Computed values

1. ordered Hf0.25Zr0.5Ti0.25SiO4 (space group P-4m2): DFT-r2SCAN (remark: doubtful) conduction-band effective mass 3.38 m_0
2. CdSnSe2 (space group P-1), neutral Cd-on-Sn antisite defect (Cd_Sn) (site 2 of 2), 24-atom cell, from the pure elements: SCAN (remark: doubtful: it includes the strain energy of another functional's geometry) formation energy E_f -0.42 eV
3. InAl2P2As (space group Cm): DFT-PBEsol (remark: doubtful) conduction-band effective mass 0.33 m_0
4. CoPdNi4 (space group P3m1), (11-20) surface, 7.6 Å film: HSEsol (remark: doubtful: it includes the strain energy of another functional's geometry) specific surface energy 1.70 J/m²
5. ordered Cd0.5Hg0.5Se0.75Te0.25 (space group P3m1), P-for-Se substitution (P_Se) (next to 1 Cd and 3 Hg), 1 in 12: DFT-PBEsol ΔE_sub 1.27 eV
6. Rb2CaThSe4 (space group P2/m): DFT-HSE06 calculated largest energy gap near the Fermi level 2.781 eV, calculated HOMO-LUMO gap 2.781 eV
7. Cs5F4Cl (space group C2/m): DFT (LDA) (remark: doubtful) hole conductivity effective mass (directional harmonic mean) 4.674 m_0
8. CuAgCdSiTe4 (space group C2): DFT-HSE06 calculated Eg 1.18 eV
9. RhSn2 (space group Fm-3m): r2SCAN+SOC density of states N(E) averaged over approximately EF ± 0.2 eV 0.359 states/eV per atom, mean carrier speed at the Fermi energy 8.464 10⁵ m/s
10. Mg3Zn4O7 (space group Imm2), F substituting for O (site 4 of 4), 1 in 14: DFT-r2SCAN lattice parameter a 3.252 Å, lattice constant b 22.75 Å, c lattice constant 4.574 Å, avg. dopant–NN distance (4 neighbors) 2.156 Å, per-atom volume change ΔV/V0 2.346 %
11. ordered PbS0.4Se0.4Te0.2 (space group Cm), neutral Li interstitial defect (Li_i), 30-atom cell, from the pure elements: DFT-HSE06 (remark: doubtful: it includes the strain energy of another functional's geometry) formation energy E_f -0.32 eV
12. Cd2Zn4STe5 (space group Cm): DFT-r2SCAN conduction-band effective mass 0.12 m_0